## bare Ru(0001) versus amorphous Si3N4 with 4.3 F and 4.3 NH per nm², initial uptake of tricarbonyl(trimethylenemethane)ruthenium after the inhibitor (dimethylamino)trimethylsilane (100 Pa; a full layer wherever it stays), precursor partial pressure 10 Pa
transition-state theory on r2SCAN+rVV10 (no better than guessing on published processes) results
remark: this method missed its lab check on sticking probabilities; first steps on ideal surfaces, not a film's selectivity; one patch of a glass that a learned potential made; the slab has a lower form; this approach missed its lab check on selectivity; uptake on Ru(0001) is rough; uptake on fluorinated Si3N4 may be too low
log10 of the uptake rate on Ru(0001) over that on fluorinated Si3N4 (150 °C): 0.3